First-principles data

Formula, System, Functional, Remark, "Base-10 logarithm of the forward rate per unoccupied site in s⁻¹, from the gas at 1 Torr, 150 °C", "Base-10 logarithm of the forward rate per unoccupied site in s⁻¹, from the gas at 1 Torr, 250 °C", "Base-10 logarithm of the forward rate per unoccupied site in s⁻¹, from the gas at 1 Torr, 350 °C", log10 of the rate constant (s⁻¹) from the adsorbed state at 150 °C, log10 of the rate constant (s⁻¹) from the adsorbed state at 250 °C, log10 of the rate constant (s⁻¹) from the adsorbed state at 350 °C
α-cristobalite SiO2(101) with 4.9 F atoms per nm², "ligand transfer F* + ZrCl4 → Cl* + ZrFCl3, which hands Cl to a top Si atom (originally bonded to 3 O and 1 F), 1.63 nm² cell", transition-state theory on ωB97M-V//r2SCAN+rVV10, r2SCAN+rVV10 missed its lab check on barriers; a higher saddle may lie on the way, -6.1, -4.9, -4.1, 0.3, 2.5, 3.9